When Li5Co3As4 in P-42m is calculated with r2SCAN meta-GGA, the density is 4.73 g/cm³, the energy above competing phases is 56 meV/atom, the cohesive energy is 3.28 eV/atom and the states at Fermi level is 0.46 per eV per atom.

When Al1 Ce1 Pt1 in Pnma, no. 62 is calculated with r2SCAN meta-GGA, the density is 9.57 g/cm³, the energy above competing phases is -36 meV/atom, the cohesive energy is 5.53 eV/atom and the states at Fermi level is 0.93 per eV per atom.